Computed values

RPBE predicts that a Si dangling bond (backed by three Si, a model of the Pb1 centre) near the interface of Si4O5N2 on Si(001) (1.0 Å into the Si from interface 2, total charge 0, reaction: Si-H → bare Si + H on a nearby anion) (remark: one path at one site in one model; the end is hardly a minimum; the same calculation in HSE06 missed its lab check) has an energy of the transition state relative to the final state of 0.01 eV and an energy change of the reaction (products minus reactants) of 1.68 eV.